We ran MACE-MPA-0 (machine-learned potential) on Ge5Si7 (No. 8) (+0.5% biaxial strain in the (001) plane) and found that its atomic volume is 21.6 Å³ per atom.
We ran DFT-PBEsol on PbSnCaCl6 (No. 149) and found that its atomic volume is 29.2 Å³ per atom.
When InB2As2P (No. 156) is calculated with DFT-PBE, the electronic density of states near the Fermi level (within about 0.4 eV) is 0.261 states/eV per atom.
When Ti2SnSr3O9 (No. 123) is calculated with PBE+U, the atomic volume is 13.0 Å³ per atom.
When Pd6FeMn (No. 123) (-1.5% biaxial strain in the (001) plane) is calculated with PET-OMat-S (machine-learned potential), the strain-induced change in total energy is 3.707 meV/atom and the ⟨σ∥⟩ (tension positive) is -2.767 GPa.
We ran vdW-DF-C09 on BiRuLa2O6 (R3) (at 5 GPa) and found that its atomic volume is 13.9 Å³ per atom.
We ran DFT-PBEsol on AlTa3C2 (No. 194) and found that its electronic density of states near the Fermi level (within about 0.4 eV) is 0.200 states/eV per atom.
When HfZr2GeSi2N8 (No. 8) is calculated with MACE-MPA-0 (machine-learned potential), the atomic volume is 12.0 Å³ per atom.